{"formula": "Au2F8Sn", "sg": "P-1", "xc": "OFR2", "remark": "doubtful", "harmonic mean of the directional hole effective masses [mₑ]": 5.867}
{"formula": "Sc2Te3", "sg": "R-3", "xc": "r2SCAN+SOC", "remark": "doubtful: it includes the strain energy of another functional's geometry", "formation energy per atom [eV atom⁻¹]": -1.4}
{"formula": "B20 NiSi", "case": "point defect Ga_Si, 25% Ga-doped", "xc": "PBEsol+SOC", "D(E) averaged from about 0.4 eV below to about 0.4 eV above EF [states/eV per atom]": 0.325}
{"formula": "(010)-oriented Al2GaP2Sb surface", "sg": "Cm", "case": "8.0 Å thick film", "xc": "r2SCAN+SOC", "valence band maximum below the vacuum level [eV]": 5.5}
{"formula": "Ba2InLuO5", "sg": "Cm", "xc": "r2SCAN", "me* [mₑ]": 0.42}
{"formula": "MgMnPtRh", "case": "(110)-oriented film, thickness ≈ 9 Å", "xc": "HISS", "work function Φ [eV]": 4.2}
{"formula": "(100)-oriented CuS2Y surface", "sg": "Pnma", "case": "19.9 Å thick film", "xc": "SOGGA", "remark": "doubtful: it includes the strain energy of another functional's geometry", "surface energy σ [J/m²]": 0.6}
{"formula": "(11-20)-oriented Ga3InP3Sb surface", "sg": "P3m1", "case": "6.0 Å thick film", "xc": "HISS+SOC", "theoretical band gap [eV]": 1.4}
{"formula": "(110)-oriented Mg3RuSc4 surface", "sg": "P4/mmm", "case": "6.8 Å thick film", "xc": "PET-OMat-S (machine-learned potential)", "surface energy σ [J/m²]": 1.1}
{"formula": "B2CuRh5Sc2", "sg": "P4/mbm", "case": "point defect Sc_Rh^{×} (4-fold site), periodic cell with 40 atoms", "xc": "HSE06", "D(E) averaged from about 0.4 eV below to about 0.4 eV above EF [states/eV per atom]": 0.329}
{"formula": "Pd6ScZr", "sg": "P4/mmm", "xc": "PBEsol", "remark": "doubtful", "D(E) averaged from about 0.4 eV below to about 0.4 eV above EF [states/eV per atom]": 0.370}
{"formula": "Ag2SSe3SiSr", "sg": "P1", "case": "point defect Vac_Se^{×} (site 1 of 3), 32 atoms per supercell, pure elements as reference", "xc": "rVV10", "remark": "doubtful: it includes the strain energy of another functional's geometry", "energy of formation [eV]": 1.5}
{"formula": "CeNi2Ge2", "sg": "I4/mmm", "case": "(100) surface, 6.1 Å film", "xc": "PBEsol", "D(E) averaged from about 0.2 eV below to about 0.2 eV above EF [states/eV per atom]": 2.512, "spin polarization near EF [%]": 58.30, "maximum spin magnetic moment on a single atom [Bohr magnetons]": 0.702}
{"formula": "O5VY2", "sg": "C2/c", "case": "point defect Cr_V, sublattice concentration 1/4", "xc": "HISS", "theoretical maximum bandgap in the neighbourhood of the Fermi energy [eV]": 3.973, "theoretical HOMO-LUMO gap [eV]": 3.973, "net μ_spin per cell [Bohr magnetons]": 5, "maximum spin magnetic moment on a single atom [Bohr magnetons]": 1.641}
{"formula": "Ni2PdZr2", "case": "(100)-oriented film, thickness ≈ 10 Å, indices referred to the ordered cell, Fe substituted for the outermost Ni", "xc": "PBEsol", "⟨dNN⟩ [Å]": 2.542, "z_max − z_min of the atomic positions [Å]": 8.894, "nearest-neighbour separation between a substitutional atom and the host film [Å]": 2.482}
{"formula": "(110)-oriented Cu5La4Y surface", "sg": "P4/mmm", "case": "7.5 Å thick film", "xc": "PET-OMat-S (machine-learned potential)", "remark": "doubtful: the cells may differ in a second way, such as a distortion that only some of them made, so their differences needn't come from the stated change", "surface energy σ [J/m²]": 0.8}